Computed values

Within r2SCAN meta-GGA, InAuAg in I4mm is found to have a mean atomic volume of 19.3 Å^3/atom.

Within r2SCAN meta-GGA, Sn$_2$Nb$_5$Ti in P$\bar{4}$m2 is found to have an average QTAIM charge of Ti of 1.04 e, an average QTAIM charge of Nb of 0.23 e and an average QTAIM charge of Sn of -1.09 e.

Within r2SCAN meta-GGA, AuBaF$_6$ in P$\bar{1}$ is found to have a separation of the two highest valence bands in the VBM spin channel of 1.21 eV.

Within r2SCAN meta-GGA, Ir$_7$Ca$_3$B$_2$ in R$\bar{3}$m is found to have an ε$_1$ at 633 nm of -15 and an imaginary part of the relative permittivity at 633 nm of 26.

ZnNb$_4$Ti$_4$ in I4/mmm was studied in r2SCAN meta-GGA, where its nearest-neighbour Ti–Zn distance equals 2.78 angstrom and its nearest-neighbour Ti–Nb distance equals 2.79 angstrom.

PdNiSrSi$_2$ in I$\bar{4}$m2 was studied in r2SCAN meta-GGA, where its 4d-projected local density of states at the Fermi level per eV per strontium atom equals 0.47, its 3d-projected local density of states at the Fermi level per eV per nickel atom equals 0.78, its 4d-projected local density of states at the Fermi level per eV per palladium atom equals 0.32 and its 3p-projected local density of states at the Fermi level per eV per silicon atom equals 0.48.

BaCr$_2$P$_4$O$_{14}$ in P$\bar{1}$ was studied in r2SCAN+U, where its modulus of rigidity equals 54.0 GPa, its Young's modulus (Y) equals 126 GPa, its Poisson ratio equals 0.17, its ρ$_{calc}$ equals 3.54 g/cm3, its modulus of hydrostatic compression equals 60.0 GPa and its universal anisotropic index equals 0.62.

Within r2SCAN meta-GGA, Co$_{16}$Zr$_6$Ge$_7$ in Fm$\bar{3}$m is found to have an E$_{form}$ of -0.40 eV/atom.

Within r2SCAN meta-GGA, SnMg$_{14}$Y in Amm2 is found to have a shortest Mg–Mg distance of 3.11 angstrom, a nearest-neighbour Mg–Sn distance of 3.15 angstrom and a nearest-neighbour Y–Sn distance of 3.16 angstrom.

NiFe$_2$Mo in P4/mmm was studied in r2SCAN meta-GGA, where its imaginary part of the interband dielectric function at 0.5 eV equals 40, its imaginary part of the interband dielectric function at 0.75 eV equals 36, its imaginary part of the interband dielectric function at 1 eV equals 47, its imaginary part of the interband dielectric function at 1.25 eV equals 46, its imaginary part of the interband dielectric function at 1.5 eV equals 46 and its imaginary part of the interband dielectric function at 2 eV equals 45.

Within r2SCAN meta-GGA, Ga$_3$MnLa$_3$ in C2/m is found to have a net magnetization of 0.00 μ_B/atom.

Dy2SiAt2 in R-3m was studied in r2SCAN+rVV10, where its nearest-neighbour Dy–Si distance equals 2.88 angstrom and its nearest-neighbour Dy–At distance equals 3.22 angstrom.

Within HSE06 hybrid DFT, Fr5AgO2Se in P4/mmm is found to have a theoretical band gap of 1.80 eV.

Within r2SCAN meta-GGA, GaCu$_3$Ni$_2$ in Cmcm is found to have an optical absorption per unit volume of a small spherical particle in water between 400 and 700 nm of 19 μm²/μm³ and an optical absorption per unit volume of a small spherical particle in water between 700 and 1350 nm of 4.4 μm²/μm³.

Cu4CoS4 in I-42m was studied in r2SCAN meta-GGA, where its (ρλ)_max (worst transport axis) equals 296 ×10⁻¹⁶ Ω m².

SnMnS$_2$ in R$\bar{3}$m was studied in r2SCAN meta-GGA, where its density of electronic states at ε$_F$ equals 0.45 per eV per atom.

Within r2SCAN+rVV10, AgHgBr4 in C2/m is found to have a nearest-neighbour Ag–Br distance of 2.64 angstrom and a nearest-neighbour Hg–Br distance of 2.71 angstrom.

InCo$_2$CrC in P4/mmm was studied in r2SCAN meta-GGA, where its saturation magnetization equals 0.81 T and its DOS spin polarization at E$_F$ equals -8 %.

Within r2SCAN+rVV10, C$_{15}$H$_{17}$Br$_2$FeN$_2$O$_3$ in P$\bar{1}$ is found to have a mean atomic volume of 10.2 Å^3/atom.

Within r2SCAN meta-GGA, Zn$_4$Pd$_4$Mg$_3$ in I4/mmm is found to have a mean atomic volume of 15.2 Å^3/atom.

Au$_2$RuLa$_8$ in C2/m was studied in r2SCAN meta-GGA, where its unscreened intraband plasma energy equals 2.36 eV, its minimum Drude plasma frequency over polarization directions equals 1.88 eV, its first (lowest) plasmon energy equals 10.73 eV, its −ε′/ε″ (633 nm) equals 0.40, its percentage of solar radiation absorbed by an opaque slab equals 36 % and its T$_{lum}$ (film thickness 10 nm) equals 25 %.

Within r2SCAN meta-GGA, SnIn$_4$ in C2/m is found to have an E$_{form}$ of 0.04 eV/atom.

Within r2SCAN+rVV10, Y4SnSb2Se in P2/m is found to have an elastic constant C$_{11}$ of 116 GPa, an elastic constant C$_{12}$ of 35.8 GPa, an elastic constant C$_{13}$ of 46.3 GPa, an elastic constant C$_{22}$ of 109 GPa, an elastic constant C$_{23}$ of 49.7 GPa and an elastic constant C$_{33}$ of 102 GPa.

Within r2SCAN meta-GGA, Pd$_5$Cr in P$\bar{6}$2m (remark: metallic, and in good metals electrons carry most of the heat) is found to have a carrier thermal conductivity LσT at 300 K calculated with PBEsol of 12 W/mK, a ratio of bulk modulus to shear modulus of 4.42, a longitudinal wave speed c$_L$ of 4.51 km/s, a shear wave velocity of 1.88 km/s, a mean sound velocity v$_m$ of 2.13 km/s, a Debye characteristic temperature of 258 K and a theoretical minimum κ$_L$ of 0.76 W/mK.